Simulation summary

## Cs2SnBrClI4 (space group I4mm), neutral Cl interstitial, 36-atom cell, from the pure elements
r2SCAN results
formation enthalpy: 0.85 eV

## ordered Hf0.5Ti0.5N (space group P4/mmm), neutral hydrogen interstitial, 32-atom simulation cell, with respect to the elemental phases
PET-MAD-S 1.6 (machine-learned potential) results
formation enthalpy: 1.61 eV

## Al8Y3La (space group P-4m2), neutral yttrium vacancy (next to 12 Al and 4 Y), 24-atom simulation cell, with respect to the elemental phases
PET-MAD-S 1.6 (machine-learned potential) results
formation enthalpy: 2.46 eV

## ZnHgCdS3 (space group P3m1), neutral mercury-on-zinc antisite, (0001) biaxial strain ε = +2% (indexed on the ordered crystal's axes), 24 atoms per cell, elemental reference states
PBE results
formation enthalpy: 1.07 eV

## NbZr3N4 (space group I4/mmm), neutral zirconium vacancy (site 3 of 3), 32-atom simulation cell, with respect to the elemental phases
PBE results
remark: doubtful
formation enthalpy: 2.81 eV

## MoTa5N6 (space group P-31m), neutral tantalum vacancy (site 1 of 3), 36-atom simulation cell, with respect to the elemental phases
PBE results
formation enthalpy: 1.68 eV

## AuScGe (space group P6_3mc), neutral scandium-on-germanium antisite, 36-atom simulation cell, with respect to the elemental phases
rev-vdW-DF2 results
remark: doubtful: it includes the strain energy of another functional's geometry
formation enthalpy: 1.58 eV

## Ti2ZrN3 (space group I4/mmm), neutral nitrogen vacancy (next to 2 Ti and 4 Zr), 30-atom simulation cell, with respect to the elemental phases
PBE results
formation enthalpy: 2.76 eV

## CoFeCrSi (space group F-43m), neutral cobalt vacancy, 32-atom simulation cell, with respect to the elemental phases
PW91 results
remark: doubtful: it includes the strain energy of another functional's geometry
formation enthalpy: 1.14 eV

## PdFeSi4 (space group R-3m), neutral iron vacancy, 24-atom simulation cell, with respect to the elemental phases
MACE-MPA-0 (machine-learned potential) results
remark: doubtful: it relaxed to a cell whose proportions differ from the given one's by over 8%
formation enthalpy: 1.79 eV

## Ti2SrBaO6 (space group P4mm), neutral titanium vacancy (site 1 of 2), 30-atom simulation cell, with respect to the elemental phases
SevenNet-l3i5 (machine-learned potential) results
formation enthalpy: 13.96 eV

## Hf2CN (space group R-3m), neutral C-on-N antisite, 28-atom cell, from the pure elements
PBEsol results
formation enthalpy: 1.91 eV

## Sc2AlN3 (space group P21/m), neutral O interstitial, 24-atom cell, from the pure elements
WC results
remark: doubtful: it includes the strain energy of another functional's geometry
formation enthalpy: -1.63 eV

## ordered Sn0.75Si0.25S2, neutral silicon-on-tin antisite (site 1 of 2) in a sheet, 24-atom simulation cell, with respect to the elemental phases
PET-OMat-S (machine-learned potential) results
formation enthalpy: -0.25 eV

## GeSiN2O (space group Cm), neutral silicon vacancy, 30-atom simulation cell, with respect to the elemental phases
SevenNet-l3i5+D3(BJ) (machine-learned potential) results
formation enthalpy: 12.75 eV

## alpha-WSi2, neutral silicon-on-tungsten antisite, biaxially strained by -3.6% in the (001) plane, supercell of 27 atoms, tungsten-rich
PBEsol results
formation enthalpy: 5.17 eV

## ordered Mg0.5Zn0.5O (space group P3m1), neutral magnesium-on-zinc antisite, 36-atom simulation cell, with respect to the elemental phases
PBE+D3(BJ) results
remark: doubtful: it includes the strain energy of another functional's geometry
formation enthalpy: -2.31 eV

## Rb (space group P1), neutral vacancy (site 1 of 8), 24-atom simulation cell, with respect to the elemental phases
PBE+D4 results
formation enthalpy: 0.28 eV

## NbP (space group I4_1md), neutral niobium interstitial, 36-atom supercell, P-rich conditions
PBEsol results
remark: doubtful: it includes the strain energy of another functional's geometry
formation enthalpy: 7.84 eV

## NiFeMn (space group P3m1), neutral nickel vacancy, 27-atom simulation cell, with respect to the elemental phases
PBEsol results
remark: doubtful: the cells may be in different spin or electronic states, so their differences needn't come from the stated change
formation enthalpy: 2.07 eV

## NaK2Cl3 (space group P-3m1), neutral sodium vacancy, biaxially strained by -1.2% in the (0001) plane ({111} in cubic notation), cell of 24 atoms, elemental reference states
SevenNet-l3i5 (machine-learned potential) results
formation enthalpy: 3.81 eV

## ScLu3S4 (space group Pm-3m), neutral scandium vacancy, 32-atom simulation cell, with respect to the elemental phases
PW91 results
remark: doubtful: it includes the strain energy of another functional's geometry
formation enthalpy: 0.28 eV

## sulvanite-type Cu3TaS4 (space group P-43m), neutral S-on-Cu antisite, 32-atom cell, from the pure elements
PET-OMat-S (machine-learned potential) results
formation enthalpy: 1.38 eV

## lautite (CuAsS) (space group Pnma), neutral arsenic vacancy, 24-atom simulation cell, with respect to the elemental phases
optB88-vdW results
remark: doubtful: it includes the strain energy of another functional's geometry
formation enthalpy: 0.88 eV

## Co3NiSi8 (space group Cmmm), neutral Co vacancy (site 1 of 2), 24-atom cell, from the pure elements
LDA results
remark: doubtful: it includes the strain energy of another functional's geometry
formation enthalpy: 3.25 eV

## AuAgTi6 (space group Fm-3m), neutral silver-on-titanium antisite, 32-atom simulation cell, with respect to the elemental phases
PBE results
formation enthalpy: 0.23 eV

## BeSO4 (space group I-4), neutral beryllium vacancy, 30-atom simulation cell, with respect to the elemental phases
PBE results
formation enthalpy: 9.06 eV

## ScMg4Na (space group F-43m), neutral carbon interstitial, 24-atom simulation cell, with respect to the elemental phases
PBEsol results
formation enthalpy: 0.90 eV

## LiAg3O2 (space group Ibam), neutral Li vacancy, 24-atom cell, from the pure elements
MACE-MPA-0 (machine-learned potential) results
formation enthalpy: 2.98 eV

## BiSb3Se3Te3 (space group P1), neutral selenium-on-antimony antisite (next to 3 Se and 3 Te), 30-atom simulation cell, with respect to the elemental phases
r2SCAN results
remark: doubtful: it includes the strain energy of another functional's geometry
formation enthalpy: 1.36 eV

## Yb (space group Fm-3m), neutral Yb vacancy, 27-atom cell, from the pure elements
PET-OMat-S (machine-learned potential) results
formation enthalpy: 1.55 eV

## 2H delafossite GaCuO2, neutral oxygen vacancy, 32-atom simulation cell, with respect to the elemental phases
SevenNet-l3i5 (machine-learned potential) results
formation enthalpy: 4.63 eV